Task: estimate the PET-OMat-S (machine-learned potential) result for TaTiAl₂ (P4/mmm) (1/1 superlattice).
Answer: energy of formation -0.32 eV/atom

Task: estimate the PET-OMAD-S (machine-learned potential) result for HfZrC₂ (I4₁/amd).
Answer: energy of formation -0.97 eV/atom

Q: What does vdW-DF-cx give for TaWMoRh (F4̄3m)?
A: The energy of formation is -0.04 eV/atom.

Task: estimate the rVV10 result for PdPtGe (I-4m2).
Answer: energy of formation -0.36 eV/atom

Q: What does DFT-PBE give for Mo₂AsSb (P6̄m2) (remark: doubtful: it includes the strain energy of another functional's geometry)?
A: The energy of formation is 0.15 eV/atom.

Task: estimate the PET-OMAD-S (machine-learned potential) result for Ir₃Pt (Pm3̄m).
Answer: energy of formation 0.07 eV/atom

Task: estimate the DFT (LDA) result for defect chalcopyrite ZnAl₂Se₄.
Answer: energy of formation -0.81 eV/atom

Task: estimate the DFT (r2SCAN) result for Pd₃Cu₃Sn₂ (P6̄m2).
Answer: energy of formation -0.25 eV/atom